Simulation summary

Q: What does r2SCAN+rVV10 give for the band of the O-H stretch of weakly hydrogen-bonded OH bonded to Si (4 modes per cell) at the reacting site before the step O-MoOCl3* + H → O-MoOCl2* + HCl (earlier: MoOCl4 binds at O-H and loses Cl as HCl) on hydroxylated α-cristobalite SiO₂(101) (single silanols, 4.9 OH/nm²) (1.6 nm² supercell)?
A: The avg. bond length (stretching bonds) is 0.964 Å, the Cartesian force constant of the bonded pair projected onto the bond axis is 48.7 eV/Å² and the r(H···Cl/O) hydrogen bond is 2.54 Å.

Task: estimate the r2SCAN+rVV10 result for the band of the antisymmetric N-H stretch of weakly hydrogen-bonded NH2 bonded to Hf and Si (one mode per cell) at the reacting site after the step N-H* + HfBr4 → N-HfBr3* + HBr on β-Si3N4(0001) with 6.0 NH2 and 6.0 NH per nm² (1.5 nm² cell) (remark: the product may have lower forms).
Answer: avg. bond length (stretching bonds) 1.015 Å, Cartesian force constant of the bonded pair projected onto the bond axis 40.3 eV/Å² and r(H···Br/N) hydrogen bond 2.49 Å